Simulation summary

Crystal, Space group, Theory, DOS at the Fermi level [per eV per atom]
Ag2CaIn5, Immm, r2SCAN, 0.33